Task: estimate the r2SCAN meta-GGA result for orthorhombic Y$_{2}$PdAu (space group Amm2, orthorhombic).
Answer: absolute value of eQV_zz/h at the gold nucleus 250 MHz and highest NQR transition frequency for Au 132 MHz

Q: What does r2SCAN meta-GGA give for orthorhombic BaAuSeF (space group Cmme, orthorhombic)?
A: The absolute value of eQV_zz/h at the gold nucleus is 513 MHz and the highest NQR transition frequency for Au is 275 MHz.